DFT results

At the PBEsol+D3 level, K5AuO2Te in P4/mmm shows a computed energy band gap of 1.5 eV.

According to r²SCAN, orthorhombic AgInSn8 in C222 (lattice parameters set to AgAuSn8 values) has a computed energy band gap of 0.0 eV.

According to DD-r2SCANH, rhombohedral MoS3SeW in R3m has a computed energy band gap of 1.4 eV.

According to HSE06, monoclinic GeO4Ti in Cc (lattice parameters set to GeSiO4 values) has a computed energy band gap of 6.0 eV.

At the PBEsol level, Be3Zn2SeTe4 in R3m shows a computed energy band gap of 1.2 eV.

According to HSE06, trigonal AgCl3Mg in P-31m has a computed energy band gap of 4.6 eV.

At the PBEsol+U level, monoclinic HgMgO2 in C2/c shows a computed energy band gap of 2.1 eV.

According to LDA, trigonal In2Se (indium(I) selenide) in P-3m1 (-0.5% (11-20) biaxial strain) has a computed energy band gap of 0.0 eV.